With r²SCAN+U shifted to the HSE06 gap, we obtain for LuFeTeO₆ in P3̄1c, no. 163 an ordinary-ray index of refraction at a wavelength of 589 nm of 2.05 and a RI at 589 nm (along c) of 1.96. Calculations on K2Hg3Sn2S8 in Aea2 with r²SCAN+rVV10 shifted to the HSE06 gap yield a refractive index na at 589 nm of 2.53, a refractive index n along [010] at λ = 589 nm of 2.54 and a RI at 589 nm (along c) of 2.25. Calculations on cesium zirconium selenide (Cs₂ZrSe₃) in Cmcm, no. 63 with r²SCAN+rVV10 shifted to the HSE06 gap yield a refractive index na at 589 nm of 2.27, a refractive index n along [010] at λ = 589 nm of 2.34 and a RI at 589 nm (along c) of 3.08. Calculations on tin fluoride (Sn₃F₈) in P2₁/c, no. 14 with r²SCAN+rVV10 shifted to the HSE06 gap yield a n(589 nm) nearly ⊥ bc of 1.73, a refractive index n along [010] at λ = 589 nm of 1.77 and a refractive index at 589 nm at 3° to the c axis of 1.78. Experimentally, PbTe (Fm-3m) has a refractive index of 5.5 (infrared). Calculations on lead telluride (PbTe) in P6₃/mmc, no. 194 with r²SCAN shifted to the HSE06 gap with spin–orbit coupling yield an ordinary-ray index of refraction at a wavelength of 589 nm of 3.19 and a RI at 589 nm (along c) of 2.84. With r²SCAN+rVV10 shifted to the HSE06 gap, we obtain for ScPoI in Pmmn a refractive index na at 589 nm of 3.52, a refractive index n along [010] at λ = 589 nm of 4.14 and a RI at 589 nm (along c) of 3.08. With r²SCAN shifted to the HSE06 gap, we obtain for Cd₂(CN₂)F₂ in C2/m, no. 12 a refractive index at 589 nm at 21° to the c axis of 1.66, a refractive index n along [010] at λ = 589 nm of 1.68 and a refractive index at 589 nm in a direction 19° from the a axis of 2.09. Calculations on rubidium platinum protactinium sulfide (RbPtPaS₃) in Cmcm, no. 63 with r²SCAN+rVV10 shifted to the HSE06 gap yield a refractive index na at 589 nm of 3.15, a refractive index n along [010] at λ = 589 nm of 2.68 and a RI at 589 nm (along c) of 4.74. Calculations on barium lanthanum manganese selenide (BaLa₂MnSe₅) in I4/mcm, no. 140 with r²SCAN+rVV10 shifted to the HSE06 gap yield an ordinary-ray index of refraction at a wavelength of 589 nm of 3.06 and a RI at 589 nm (along c) of 3.08. With r²SCAN+U+rVV10 shifted to the HSE06 gap, we obtain for bismuth chromium iodide (BiCrI₆) in C2, no. 5 a refractive index at 589 nm normal to the ab plane of 2.96, a refractive index n along [010] at λ = 589 nm of 3.07 and a refractive index na at 589 nm of 3.09. Calculations on cadmium nickel tin oxide (CdNiSnO₄) in Imma, no. 74 with r²SCAN+U shifted to the HSE06 gap yield a refractive index na at 589 nm of 2.03, a refractive index n along [010] at λ = 589 nm of 2.08 and a RI at 589 nm (along c) of 2.06. With r²SCAN shifted to the HSE06 gap, we obtain for BaPd(SO₄)₂ in C2/m, no. 12 a n(589 nm) nearly ⊥ bc of 1.60, a refractive index n along [010] at λ = 589 nm of 1.74 and a refractive index at 589 nm at 10° to the c axis of 1.76.